Computed values

At the PBE0-D3(BJ)//ωB97X-D3(BJ) level, the gas-phase dissociative electron attachment e⁻ + Al(iPr) → Al⁻ + iPr (remark: not checked against measurements) shows a thermodynamic threshold (T = 0 K) of 1.91 eV.